According to GGA-PBEsol, atomic nitrogen adsorbed on the (0001) surface of Ru (space group P6<sub>3</sub>/mmc) (unreconstructed, with the A step (close-packed, with a square microfacet), on the vicinal (01-19) surface with terraces 10.5 Å wide on average, between A and B steps in turn, one N per 8.1 Å of step) (remark: not checked against measurements; the binding is too near zero to tell its sign) has a binding energy to the step (from its best terrace site to its best step site, positive if it gathers at steps) of 0.05 eV, a change in the step energy per length (on moving the N from the terrace to the step) of -6 meV/Å, a log10 of the ratio of its best step site's occupancy to its best terrace site's (dilute Boltzmann estimate at 25 °C) of 0.8, a log10 of the ratio of its best step site's occupancy to its best terrace site's (dilute Boltzmann estimate at 200 °C) of 0.5 and a log10 of the ratio of its best step site's occupancy to its best terrace site's (dilute Boltzmann estimate at 400 °C) of 0.4.

According to RPBE on rescaled PBEsol geometries, the Sn impurity on the (111) surface of Cu (space group Fm-3m) (unreconstructed, with the B step (close-packed, with a triangular microfacet), on the vicinal (332) surface with terraces 11.7 Å wide, one Sn per 7.6 Å of step) (remark: not checked against measurements; sensitive to the k-mesh) has a binding energy to the step (from its best terrace site to its best step site, positive if it gathers at steps) of 0.20 eV, a change in the step energy per length (on moving the Sn from the terrace to the step) of -25 meV/Å, a log10 of the ratio of its best step site's occupancy to its best terrace site's (dilute Boltzmann estimate at 25 °C) of 3.3, a log10 of the ratio of its best step site's occupancy to its best terrace site's (dilute Boltzmann estimate at 200 °C) of 2.1 and a log10 of the ratio of its best step site's occupancy to its best terrace site's (dilute Boltzmann estimate at 400 °C) of 1.5.